Calculated properties

formula & symmetry & method & lowest optical-branch frequency at the BZ center (negative for an imaginary mode) [cm^-1] \\
\hline
ZnLaSi & I4$_1$md & PET-MAD-S 1.6 (machine-learned potential) & 59.72 \\
ZnCuIrSr & R3m & PBEsol & 63.92 \\